orthorhombic SrCa2PdAl3Ge2 (Amm2, No. 38) | HSE | volume: 21 Å³/atom
monoclinic BeZn3SeTe3 (Cm, No. 8), Se_Te^{×} center (next to 4 Zn), 32-atom cell | r²SCAN | calculated widest gap near the Fermi level: 1.470 eV | calculated gap between filled and empty levels: 1.470 eV
chalcopyrite zinc germanium arsenide (I-42d, No. 122), P_Zn center, 1 in 16 | GGA-PBEsol | calculated gap between filled and empty levels: 0.000 eV
ZrNi2Si2 (I4/mmm), Ir substituting for Ni, 1 in 10 | r²SCAN | density of states within about 0.4 eV of the Fermi level: 0.543 states/eV per atom